DFT results

## A15 Mo3Al (Pm-3n), (111) biaxial strain, ε = +2.25%
rev-vdW-DF2 results
remark: doubtful: the average over energy may be far from the value at the Fermi level itself, and can even change the other way
DOS near EF (about ±0.2 eV): 0.481 states/eV per atom